monoclinic scandium oxyfluoride [P21/c], free carriers (electrons) by HSE06 + spin-orbit coupling -> S (600 K, doping 1e+18 cm⁻³) -808 μV K⁻¹, S (600 K, doping 1e+19 cm⁻³) -610 μV K⁻¹, S (600 K, doping 1e+20 cm⁻³) -413 μV K⁻¹, S (600 K, doping 1e+21 cm⁻³) -225 μV K⁻¹
rubidium platinum sulfide Rb2Pt3S4 [Fmmm], holes by r²SCAN + spin-orbit coupling -> S (600 K, doping 1e+18 cm⁻³) 666 μV K⁻¹, S (600 K, doping 1e+19 cm⁻³) 468 μV K⁻¹, S (600 K, doping 1e+20 cm⁻³) 278 μV K⁻¹, S (600 K, doping 1e+21 cm⁻³) 118 μV K⁻¹
AlB2-type HfB2 [P6/mmm], electrons by HSE06 + spin-orbit coupling -> S (600 K, doping 1e+18 cm⁻³) -20 μV K⁻¹, S (600 K, doping 1e+19 cm⁻³) -20 μV K⁻¹, S (600 K, doping 1e+20 cm⁻³) -19 μV K⁻¹, S (600 K, doping 1e+21 cm⁻³) -16 μV K⁻¹
Sr2AlO3F [P4/nmm], holes by r²SCAN + spin-orbit coupling -> S (600 K, doping 1e+18 cm⁻³) 656 μV K⁻¹, S (600 K, doping 1e+19 cm⁻³) 458 μV K⁻¹, S (600 K, doping 1e+20 cm⁻³) 260 μV K⁻¹, S (600 K, doping 1e+21 cm⁻³) 77 μV K⁻¹
ordered Sr0.2Ca0.8O [C2/m], holes by r²SCAN + spin-orbit coupling -> S (600 K, doping 1e+18 cm⁻³) 761 μV K⁻¹, S (600 K, doping 1e+19 cm⁻³) 563 μV K⁻¹, S (600 K, doping 1e+20 cm⁻³) 366 μV K⁻¹, S (600 K, doping 1e+21 cm⁻³) 183 μV K⁻¹
YSi3N5 [P212121], free carriers (electrons) by r²SCAN + spin-orbit coupling -> S (600 K, doping 1e+18 cm⁻³) -782 μV K⁻¹, S (600 K, doping 1e+19 cm⁻³) -584 μV K⁻¹, S (600 K, doping 1e+20 cm⁻³) -386 μV K⁻¹, S (600 K, doping 1e+21 cm⁻³) -189 μV K⁻¹
lithium tetrafluoroaurate (LiAuF4) [C2/c], holes by HSE06 + spin-orbit coupling (remark: The holes are so heavy that they may hop rather than move in bands, which the calculation assumes) -> S (600 K, doping 1e+18 cm⁻³) 828 μV K⁻¹, S (600 K, doping 1e+19 cm⁻³) 629 μV K⁻¹, S (600 K, doping 1e+20 cm⁻³) 431 μV K⁻¹, S (600 K, doping 1e+21 cm⁻³) 232 μV K⁻¹
lithium aluminum molybdate (LiAlMo2O8) [P-1], free carriers (electrons) by HSE06 + spin-orbit coupling (remark: The electrons are so heavy that they may hop rather than move in bands, which the calculation assumes) -> S (600 K, doping 1e+18 cm⁻³) -793 μV K⁻¹, S (600 K, doping 1e+19 cm⁻³) -594 μV K⁻¹, S (600 K, doping 1e+20 cm⁻³) -396 μV K⁻¹, S (600 K, doping 1e+21 cm⁻³) -199 μV K⁻¹
ScAlTeO6 [P-31c], holes by r²SCAN + spin-orbit coupling -> S (600 K, doping 1e+18 cm⁻³) 861 μV K⁻¹, S (600 K, doping 1e+19 cm⁻³) 663 μV K⁻¹, S (600 K, doping 1e+20 cm⁻³) 465 μV K⁻¹, S (600 K, doping 1e+21 cm⁻³) 269 μV K⁻¹
calcium titanium oxide (CaTiO3) [Cmcm], free carriers (electrons) by HSE06 + spin-orbit coupling -> S (600 K, doping 1e+18 cm⁻³) -680 μV K⁻¹, S (600 K, doping 1e+19 cm⁻³) -483 μV K⁻¹, S (600 K, doping 1e+20 cm⁻³) -291 μV K⁻¹, S (600 K, doping 1e+21 cm⁻³) -130 μV K⁻¹
anatase titania [I41/amd], free carriers (electrons) by HSE06 + spin-orbit coupling -> S (600 K, doping 1e+18 cm⁻³) -567 μV K⁻¹, S (600 K, doping 1e+19 cm⁻³) -370 μV K⁻¹, S (600 K, doping 1e+20 cm⁻³) -184 μV K⁻¹, S (600 K, doping 1e+21 cm⁻³) -56 μV K⁻¹
ZnInGaTe2Se2 [C2], free carriers (electrons) by HSE06 + spin-orbit coupling -> S (600 K, doping 1e+18 cm⁻³) -443 μV K⁻¹, S (600 K, doping 1e+19 cm⁻³) -250 μV K⁻¹, S (600 K, doping 1e+20 cm⁻³) -95 μV K⁻¹